First-principles data

Formula	System	Functional	Remark	Al-N distance in the transition state (breaking bond) [Å]	Magnitude of the transition state's imaginary frequency (rigid slab) [cm-1]	Net Bader charge on the adsorbate in the transition state [e]	Zero-point correction to the forward barrier [eV]
the reaction AlH3(N(CH3)3)* → AlH3* + N(CH3)3* on Al/Ni-terminated NiAl(110) precovered with 2.4 acac per nm²	1.64 nm² cell, acac: acetylacetonate	rev-vdW-DF2	-	2.74	77	0.55	-0.09
the reaction AlH(Me-amd)* → AlH* + Me-amd* on Al/Sc-terminated Al3Sc(111)	Me-amd: N,N'-dimethylacetamidinate	rev-vdW-DF2	DFT didn't follow the whole path	2.00	120	-0.65	-0.02